the reaction Zr(N(CH3)2)3Cp(g) + 9/2 SiH2Cl2(g) → ZrSi2(s) + 3 CH3NCH2(g) + 5/2 SiCl2(g) + 5/2 C2H4(g) + 3/2 H2(g) + 4 HCl(g) by r²SCAN+rVV10//rev-vdW-DF2 (remark: this method missed its lab check, putting depositions too far uphill) → ΔE_elec of reaction 11.86 eV, Gibbs reaction energy at 200 °C, all gases at 1 bar each 5.86 eV, Gibbs reaction energy at 300 °C, all gases at 1 bar each 4.70 eV, Gibbs reaction energy at 400 °C, all gases at 1 bar each 3.55 eV
Si-I, Al_Si–Cᵢ complex, net spin 0 μB at charge +1 and 1 μB at charge 0, in a metastable form at charge 0 by r²SCAN + one-dimensional multiphonon theory with HSE06 coupling (remark: it has rearranged away from the named sites; the same atoms are lower as another defect; other routes probably dominate; such values missed their lab check badly, and real capture can be far faster) → direct multiphonon hole capture cross-section at 300 K, charge state 0 5.4e-19 cm²
InGaZnO₄ (amorphous, low density, 5.53 g/cm³), Zn atom (neighbours O at 1.90 and 1.96 Å; H at 1.55 Å; nearest metal Zn at 2.98 Å; 1.55 Å from the defect) at an O vacancy holding two H (charge 0; as two H on metals; the missing O was bonded to 3 In and 1 Ga; nearest metals Ga at 1.9 Å, In at 2.3 Å, In at 2.4 Å, In at 2.8 Å and Zn at 3.3 Å) by r2SCAN (remark: not checked against measurements; a learned potential made the glass; includes a lasting rearrangement of the glass; with the core hole its sign may differ) → initial-state Zn 1s core-level binding energy shift relative to the Zn average in the defect-free film 0.90 eV, initial-state Zn 1s core-level binding energy shift relative to the same atom in the defect-free structure 0.25 eV
amorphous SiO₂ with 4.1 OH/nm², band of the bend of CH bonded to two C and Hf (the 2nd highest in wavenumber of 6 such; one mode per cell) at the reacting site before the step O-H* + (O)2Hf(C5H5)(NMe2)* → (O)3Hf(C5H5)* + HNMe2 (earlier: HfCp(NMe2)3 binds at O-H and loses NMe2 as HNMe2, then the grafted group loses NMe2 as HNMe2 to another O-H), 1.5 nm² cell by rev-vdW-DF2 (remark: such values missed their lab check in r2SCAN+rVV10; one small patch, and a learned potential made the glass) → band position (harmonic approximation) 1244 1/cm
β-Si₃N₄(0001) (clean, reconstructed surface), one impact of a neutral 25 eV N atom, incident along the normal, aimed at a point 0.1 Å from the highest Si atom, on a line that passes 0.10 Å from Si 0.6 Å below the top and 1.66 Å from N at the top, slab at 0 K, depths below the host's highest atom, negative above it by r²SCAN molecular dynamics (remark: one trajectory, not a mean) → substrate kinetic energy Ek at 26.6 fs 12.14 eV, substrate kinetic energy Ek at 36.4 fs 5.96 eV, substrate kinetic energy Ek at 45.6 fs 4.60 eV, substrate kinetic energy Ek at 85.8 fs 6.50 eV, substrate kinetic energy Ek at 208.7 fs 6.36 eV
thermal ALD of Ti5Si3 on Si/Ti-terminated Ti5Si3(0001) from Ti(CH3)2Cp2, then SiH2Cl2, doses: 10 Pa for 2 s then 100 Pa for 10 s, with 5 s purges by a mean-field microkinetic model on r²SCAN+rVV10//rev-vdW-DF2 (worse than guessing on published processes) (remark: this model missed its lab check; the model has no sink for the precursor's carbon, so any that stays limits growth; some by-products' volatility is assumed; etching, with solid TiC favoured; that may be false, as this functional puts deposition too far uphill; the amount may depend on the film's assumed reach) → net per-cycle Si growth at 400 °C -2.8 atoms/nm², net per-cycle Ti growth at 400 °C -4.6 atoms/nm²
amorphous indium gallium zinc oxide with an atomic ratio of In:Ga:Zn = 3:1:2, O atom (bonded to 2 In and 2 Zn; 2.87 Å from the defect) at an O vacancy holding one H (charge -1; as H on metal; the missing O was bonded to 3 In; nearest metals In at 1.9 Å, In at 2.2 Å, In at 2.2 Å, Zn at 3.5 Å and Zn at 3.5 Å) by r2SCAN (remark: not checked against measurements; a learned potential made the glass; it may ionize in a larger cell; metals trap two of the electrons, and in HSE06 such forms are almost never as stable as charge +1; includes a lasting rearrangement of the glass; without the cell's charged background, about 0.2 eV higher per unit of positive charge; with the core hole its sign may differ) → initial-state O 1s core-level binding energy shift relative to the O average in the defect-free film -0.15 eV, initial-state O 1s core-level binding energy shift relative to the same atom in the defect-free structure 0.05 eV
bare Mo(211) following bromine adsorption, 12.4 × 10¹⁴ cm⁻² Br added, 0.97 nm² cell by r²SCAN+rVV10 (remark: a rebuilt layer, which a real surface needn't reach; r2SCAN+rVV10's magnetism here may be an artefact) → no. of broken back bonds (whole cell) 5
a-InGaO (In:Ga = 1:5), O atom (neighbours Ga at 1.86 Å (which has 4 O), Ga at 1.92 Å (3 O), Ga at 1.98 Å (5 O); 2.4 Å from the defect) at an O vacancy (charge 0; the missing O was bonded to 1 In and 2 Ga; nearest metals In at 1.4 Å, Ga at 1.5 Å, Ga at 2.5 Å, In at 3.4 Å and Ga at 3.6 Å) by r2SCAN (remark: such values missed their lab check; a learned potential made the glass) → ¹⁷O quadrupolar coupling constant C_Q 5.87 MHz, EFG tensor asymmetry 0.42
reaction Si2H6* → 2 SiH3* on Si-terminated tetragonal MoSi2(112) precovered with 3.6 (Cp) per nm², 1.65 nm² cell by harmonic transition-state theory on RPBE//rev-vdW-DF2 (remark: the barrier may be too high, as the path starts above the reactants' lowest state; the layer rearranges into a higher form than its reference, and a lower one may exist; the search may have missed a lower arrangement of the layer; the reactant is unbound in this method, so this means little) → log₁₀ of the forward rate constant kf (s⁻¹) at 200 °C -15.3, log₁₀ of the forward rate constant kf (s⁻¹) at 300 °C -10.7, log₁₀ of the forward rate constant kf (s⁻¹) at 400 °C -7.4
single Pd adatom at an A step (with a square microfacet) of Pt(111) by transition-state theory on r²SCAN+rVV10 with PBEsol's prefactor (remark: this method missed its lab check on barriers; the slab's magnetism may be an artefact) → terrace hopping rate per path at 25 °C 2.9e+08 s⁻¹, terrace hopping rate per path at 100 °C 1.7e+09 s⁻¹, terrace hopping rate per path at 250 °C 1.3e+10 s⁻¹, terrace hopping rate per path at 400 °C 4.1e+10 s⁻¹
bare α-Al₂O₃(0001), recoil ejection of Al from the surface, kick 50° from the outward normal at a random open azimuth to the Al atom, which has 3 Al-O bonds to the surface and is outermost, 1.37 nm² cell at 0 K, one trajectory after a recoil of 24.06 eV by r²SCAN molecular dynamics → displacement of Al along the outward surface normal after 57.26 fs 3.52 angstrom, displacement of Al along the outward surface normal after 70.93 fs 4.02 angstrom